Calculations on one adsorbed Ga atom on an Au(111) substrate with transition-state theory on r2SCAN+rVV10 (remark: this method missed its lab check on barriers) yield a k_hop per path along the easiest direction (T = 25 °C) of 5.2e+10 s⁻¹. With r2SCAN+rVV10, we obtain for a one-layer CuBiP2S6 sheet adopting the CuInP2S6 structure (fixed-lattice homogeneous switching) (remark: not checked against measurements) a ΔE_sw of 186.65 meV per 10-atom cell. With rev-vdW-DF2, we obtain for CH3C(CH3)NCCH2_ad → CH3CCH3_ad + CH2CN_ad on NiSi(010) (Ni/Si-term., b < a < c) (remark: this method missed its lab check) an E_a from the adsorbed reactant of 1.22 eV. With TASK on r2SCAN geometries, we obtain for bulk InN (P63mc) in which oxygen occupies 6.25% of the nitrogen positions (impurity density 2.0×10²¹ cm⁻³) (neutral dopants in a periodic supercell, undoped r2SCAN lattice parameters, without SOC) (remark: the same calculation in HSE06 missed its lab check) a shift of the absorption onset to higher energy on filling the rigid bands of the undoped host with as many electrons of 2.334 eV, an electron optical mass (pristine host, rigid-band model, same carrier concentration) of 0.525 m_0 and an unscreened Drude plasma frequency of the pure host with equivalent rigid-band electron doping of 2.30 eV. Calculations on the point defect Ir_In in bixbyite In2O3 (Ia-3, #206) (charge +1, spin 1/2, on the In site with 6 O at a mean 2.18 Å, about Ci symmetry, nucleus: In with 6 O at 2.11 to 2.29 Å, 3.35 Å from the atom with the most spin, mean of 2 alike) with DD-PBE0 on HSE06 geometries (remark: the sign means little, as η is near 1) yield an indium-115 quadrupole coupling constant eQV_zz/h of -152 MHz. With DFT-r2SCAN, we obtain for the recoil ejection of Br from the surface of initially bare Al(110), then modified (added Br: 8.9 per nm²) (kick along the outward normal to the Br atom, which has 1 Br-Al bond to the surface and is outermost, 0.90 nm² cell at 0 K) (remark: this method missed its lab check on differences between elements' cohesive energies) an energy to remove a neutral Br atom to infinity without relaxation of 4.35 eV. Calculations on the reaction Al* + 3 F* + Hacnac(g) → Al vacancy + AlF2(acnac)(g) + HF(g) (acnac = 4-iminopent-2-en-2-olate) at a top Al atom (originally bonded to 3 F and 3 O) on fluorinated α-Al2O3(0001), with 10.2 F per nm² (in a rebuilt form of the surface, 1.37 nm² cell) with ωB97M-V//r2SCAN+rVV10 (remark: r2SCAN+rVV10 missed its lab check on which materials etch; the surface has many rebuilt forms, and lower ones may exist) yield a total reaction energy per atom removed of 3.58 eV. Calculations on the reaction Al(CH3CH(CH2)CH3)I2* → Al(CH3CH(CH2)CH3)I* + I* on Al/Cu-terminated η2-CuAl(001) (axes b < c < a) with RPBE//rev-vdW-DF2 (remark: this method puts whole depositions too far uphill) yield a ΔE_rxn (species adsorbed separately) of 0.07 eV. With ωB97M-V//r2SCAN+rVV10, we obtain for ZrCp(NMe2)3 adsorbed on α-cristobalite SiO2(101) with 4.9 F per nm² (coverage 0.61 per nm², intact) (remark: not checked against measurements; at best metastable, as a reacted form is lower in r2SCAN+rVV10) a ΔE_ads (negative means binding) of -0.69 eV. Calculations on a Ge dangling bond (backed by two Ge and one Si) near the interface of SiO2 on relaxed Si0.25Ge0.75(001) (0.5 Å into the Si0.25Ge0.75 from interface 2, total charge 0, reaction: Ge• + HCl → Ge-Cl + H) with RPBE (remark: one path at one site in one model; the released atom ends up bonded, not free; the reactants have a lower arrangement; not checked against measurements) yield an E_IS relative to neutral DB + HCl(g) of 1.46 eV. Calculations on a surface O atom (bonded to Hf, and to Si of the adsorbate; accepting an H bond from O; 1.1 Å below the adsorbate-free surface's top heavy atom) beside reacted SiMeCl3 (split into CH3Cl2Si (on O) and Cl (on Hf)) on amorphous HfO2 with a surface OH density of 6.7 nm⁻² (areal coverage of 0.84 per square nanometer) with r2SCAN ΔSCF on r2SCAN+rVV10 geometries (remark: its lab check passed, but had no case like this; one small patch, and a learned potential made the glass; other products may be lower) yield a BE(O 1s) relative to E_vac of the surface prior to adsorption (single-line experimental calibration) of 535.96 eV, an O 1s CLS relative to the substrate component of 1.61 eV, an initial-state part of BE(O 1s) − BE(substrate O 1s) of 0.86 eV and an O 1s final-state shift vs. the substrate line of 0.75 eV. With TASK on r2SCAN geometries, we obtain for 4H-SiC (P63mc) with Mg on 2.78% of the C sites (1.3×10²¹ cm⁻³) (periodic array of neutral dopants, site beside 4 Si (quasi-cubic), at the undoped r2SCAN lattice, site symmetry 1, no spin-orbit coupling) (remark: not checked against measurements; another form is close in energy, and other methods may prefer it) a doping-induced energy shift of the bottom level of the split CB edge manifold of -1.117 eV, an unfolding weight of the lowest-energy CBM sublevel of 15 %, an energy of the second-lowest split conduction-band-edge level in the doped crystal relative to the undoped edge of -0.109 eV, a spectral weight of the second-lowest level of the split conduction band edge of 9 %, a dopant-induced energy shift of the third-lowest level arising from conduction-band-edge splitting of 0.036 eV and a share of spectral weight in the third-lowest sublevel of the split CBM of 51 %. Calculations on an In atom (bonded to 6 O; 2.61 Å from the defect) at interstitial H (charge +1; as a hydroxyl; nearest metals Ga at 2.4 Å, Ga at 2.5 Å, In at 2.6 Å, In at 2.6 Å and In at 2.7 Å) in amorphous In-Ga oxide (In:Ga = 1:1) with LAK on r2SCAN geometries (remark: such values missed their lab check, which had only other elements; a learned potential made the glass; the sign means little, as η is near 1) yield an indium-115 quadrupolar coupling C_Q of -252 MHz. Calculations on solid Cr(C5H5)(CO)3H (molecular crystal, space group P21/c, 4 formula units per primitive cell) with rev-vdW-DF2 (remark: this method missed its lab check on differences between like compounds) yield a zero-point energy contribution to the sublimation enthalpy of -2.2 kJ mol⁻¹. With r2SCAN on HSE06 geometries, we obtain for the (Cd_Ga–Cd_Ga) defect complex in wurtzite GaN (P6_3mc, #186) (charge +1, spin 3/2, about C1 symmetry, nucleus: N with 2 Ga at 1.90 to 1.91 Å and 2 Cd at 2.14 to 2.17 Å, with the most spin) (remark: in a test radical the isotropic part was over 25% off the all-electron value) an isotropic hyperfine parameter A_iso of ¹⁴N of 11.0 MHz and an axial part b of the ¹⁴N hyperfine interaction (A∥ = a_iso + 2b) of 5.68 MHz. Calculations on O_N-doped cubic BN (F-43m) at 1.56% N-site occupancy (1.3×10^21 cm^-3) (ordered neutral dopants, r2SCAN lattice parameters of the pristine host, site symmetry -43m) with DFT-r2SCAN (remark: not checked against measurements) yield an average bond length around O of 1.659 Å, an O offset from the regular lattice position of 0.00 Å and an avg. NN bond length of the replaced host atom (undoped) of 1.563 Å. Calculations on a-Sn-Zn-O (Sn:Zn = 2:1) containing an H_i defect (averaged over sites) with r2SCAN + transition-state theory (remark: a learned potential made the glass; not checked against measurements) yield a log10(k/s⁻¹) for the lowest-barrier proton transfer between O atoms at 100 °C, q = +1 of 5.9, a log10(k/s⁻¹) for the lowest-barrier proton transfer between O atoms at 250 °C, q = +1 of 7.9 and a log10(k/s⁻¹) for the lowest-barrier proton transfer between O atoms at 400 °C, q = +1 of 9.1. Calculations on a-In-W-O (In:W = 14:1) containing an H_i defect with DD-PBE0 (remark: a learned potential made the glass; not checked against measurements; single trapped electrons weren't searched, and may be lower in hybrids; some of its traps are shallow in r2SCAN, and may ionise in a larger cell) yield a standard deviation among samples of the (+1/-1) adiabatic transition level, each charge's most stable site of 0.16 eV. Calculations on interstitial Co in amorphous Sc2O3 (+2 charge state, average over supercells) with DFT-r2SCAN (remark: a learned potential made the glass) yield a Bader charge of Co at the transition state of migration of 1.17 e, a N↑ − N↓ at the saddle point of migration of 3 μ_B, a nearest-neighbour distance of Co at the migration saddle point of 1.87 Å and a deformation energy of the glass at the diffusion transition state of 3.38 eV. With PBEsol on rescaled r2SCAN geometries, we obtain for a freestanding NW (wire axis ∥ [001], D = 0.74 nm) of orthorhombic Cu3Al (Pmmn, #59) (16-atom periodic unit of composition Al4Cu12, a shorter than b, T = 300 K, axial transport) (remark: not checked against measurements) a G_ball (ΔE_F = -0.2 eV) of 4.68 G₀, a G_ball (ΔE_F = -0.1 eV) of 4.93 G₀, a G_ball (ΔE_F = +0.1 eV) of 6.16 G₀ and a G_ball (ΔE_F = +0.2 eV) of 6.34 G₀. Calculations on the Cu impurity on the (111) surface of cubic Co (Fm-3m, #225) (vicinal (332) face without reconstruction, 11.3 Å terraces separated by close-packed B ledges (triangular microfacets), one Cu solute per 7.3 Å of ledge, replacing an outermost-layer Co atom at the centre of the terrace) with DFT-PBEsol (remark: converged only to about 0.04 eV) yield a ΔΦ relative to the clean surface of 0.00 eV. Calculations on the gas-phase protolysis RhCl3 + PH3 → Rh(PH2)Cl2 + HCl with CCSD(T)//ωB97X-D3(BJ) (remark: the same calculation in ωB97M-V missed its lab check on activation energies; a ground state's spin is unsure; its basis overbinds saddles with such heavy atoms, so the barrier is probably too low) yield a 298 K activation enthalpy for the triplet channel measured from the separated-reactant asymptote of -58.9 kJ mol⁻¹. With DFT-r2SCAN, we obtain for hexagonal TaSi2 (P6_222, #180) (C40 structure, uniaxial tension along [0001], all other stress components relaxed) a tensile stress (true) at 1% extension of 4.30 GPa, a tensile stress (true) at 2.5% extension of 9.98 GPa, a tensile stress (true) at 5% extension of 17.6 GPa, a tensile stress (true) at 7.5% extension of 23.4 GPa, a tensile stress (true) at 10% extension of 28.5 GPa and a tensile stress (true) at 12.5% extension of 32.7 GPa. Calculations on HF adsorbed on Si-terminated Mo3Si(110) precovered with 17.7 F per nm² (1.35 nm² cell) with RPBE//rev-vdW-DF2 (remark: the same calculation in rev-vdW-DF2 missed its lab check on clean surfaces; the surface itself rearranges) yield a binding energy to the surface (negative if bound) of -0.04 eV and a shift in adsorption energy vs. the clean surface (positive if weaker) of -0.02 eV. With LAK on r2SCAN geometries, we obtain for an O atom (bonded to 1 In and 3 Zn; 3.02 Å from the defect) at an O vacancy (charge +2; the missing O was bonded to 3 In and 1 Zn; nearest metals Zn at 2.1 Å, In at 2.5 Å, In at 2.6 Å, In at 2.8 Å and Zn at 3.1 Å) in amorphous In-Ga-Zn-O (In:Ga:Zn = 5:1:3) (remark: such values missed their lab check; a learned potential made the glass; includes a lasting rearrangement of the glass; the sign means little, as η is near 1) a nuclear quadrupole coupling constant C_Q of ¹⁷O of 2.13 MHz. Calculations on an O atom (bonded to 1 In and 2 Zn; 2.60 Å from the defect) at an O vacancy holding one H (charge +1; as H on metal; the missing O was bonded to 3 In and 1 Zn; nearest metals In at 2.1 Å, In at 2.2 Å, Zn at 2.2 Å, In at 2.4 Å and Ga at 2.9 Å) in amorphous In-Ga-Zn oxide (In:Ga:Zn = 3:1:1) with DFT-r2SCAN (remark: not checked against measurements; a learned potential made the glass; without the cell's charged background, about 0.2 eV higher per unit of positive charge; with the core hole its sign may differ) yield an initial-state contribution to the O 1s binding energy shift from the average over O atoms in the defect-free film of 0.32 eV and an O 1s BE shift (initial state only, same atom, defective minus pristine) of 0.64 eV. With HSE06 on r2SCAN geometries, we obtain for tetragonal ZrO2 (P4_2/nmc, #137) (tetragonal cell, [100] tension, otherwise stress-free) (remark: the same calculation in r2SCAN missed its lab check; the functionals may not fail in the same way; in r2SCAN an instability sets in before the peak) a theoretical tensile strength (estimated at the strain of the r2SCAN stress peak) of 27.1 GPa. With harmonic transition-state theory on rev-vdW-DF2, we obtain for Mo(NH3)(PF3)4* → Mo(PF3)4* + NH3* on the Mo/N-terminated β-Mo2N(001) surface (remark: this method missed its lab check on barriers; further bonds break past the saddle) a log10 k_fwd (s⁻¹) at 200 °C of 8.6, a log10 k_fwd (s⁻¹) at 300 °C of 9.4 and a log10 k_fwd (s⁻¹) at 400 °C of 9.9. With DFT-r2SCAN, we obtain for a freestanding (0001) thin film (t = 2.32 nm) of hexagonal Ti (P6_3/mmc, #194) (10-layer slab at 300 K, current in the [11-20] direction, from site projections within atomic spheres) (remark: magnetic here, unlike the bulk, perhaps spuriously; functionals differ widely on its moments) a relative contribution of atomic layer 1 from the top to the ballistic conductance of 9.7 %, a relative contribution of atomic layer 2 from the top to the ballistic conductance of 9.2 %, a relative contribution of atomic layer 3 from the top to the ballistic conductance of 10.4 %, a relative contribution of atomic layer 4 from the top to the ballistic conductance of 9.7 % and a relative contribution of atomic layer 5 from the top to the ballistic conductance of 10.9 %. Calculations on the reaction PH3(g) → PH2* + H* (dissociative adsorption; PH2 goes to the Al atom and H to the Sb atom) at two bonded surface atoms (bare Al and bare Sb) on bare AlSb(110) (1.61 nm² surface cell) with transition-state theory on r2SCAN+rVV10 (remark: this method missed its lab check on barriers) yield a decadic logarithm of the rate per available site in 1/s, from the gas phase over the barrier, at 1 Torr and 400 °C of 0.0, a decadic logarithm of the rate per available site in 1/s, from the gas phase over the barrier, at 1 Torr and 550 °C of 0.6, a decadic logarithm of the rate per available site in 1/s, from the gas phase over the barrier, at 1 Torr and 700 °C of 1.0, a log10 of the rate coefficient in s⁻¹ for crossing the barrier out of the adsorbed state at 400 °C of 3.4, a log10 of the rate coefficient in s⁻¹ for crossing the barrier out of the adsorbed state at 550 °C of 5.1 and a log10 of the rate coefficient in s⁻¹ for crossing the barrier out of the adsorbed state at 700 °C of 6.3. Calculations on out-diffusion of H at the δ-Ni2Si(100) surface terminated by Ni (lattice setting b < a < c, most weakly held atom of the H overlayer at 9.6 × 10¹⁴ atoms/cm² (5 per cell), the remaining atoms left on the surface, initial state the most stable site at depth 2.15–4.3 Å, final state the most stable site at depth ≤ 2.15 Å) with r2SCAN+rVV10 on rescaled rev-vdW-DF2 geometries (remark: not checked against measurements; not the effective barrier, as the route passes a lower minimum that would trap the atom) yield an energy of the saddle point relative to the starting site, without zero-point energy of 0.42 eV. With ωB97M-V/SMD//B3LYP-D4 with no outer waters, we obtain for aqueous [Sc(C3H2O4)(OH)(H2O)4] (pentagonal bipyramidal, singlet, ligand bound by 2 carboxyl O; ligand, in any protonation state: malonate) a minimum WBI of the Sc–O bonds to the ligand's carboxyl donor atoms of 0.42, a largest scandium–carboxyl oxygen Wiberg bond order of 0.43, a WBO(Sc–OH) of 0.81, a minimum Sc–water Wiberg bond order of 0.25 and a largest Sc–water Wiberg bond order of 0.28.